Simulation summary

[DFT (r2SCAN)] Ba₂CuKO₄ (I4/mmm): average volume per atom = 16.9 A^3/atom
[DFT (PBE)] Be₄MgRh₂ (I4/mmm): average volume per atom = 11.4 A^3/atom